Computed values

Task: estimate the GGA-PBEsol result for a (11-20)-oriented Cd1 Hg1 S2 surface (No. 160) (6.2 Å slab).
Answer: electron affinity (EA) 4.42 eV

Task: estimate the r²SCAN result for Al8 Mo1 W5 (No. 65).
Answer: volume 15.3 Å^3/atom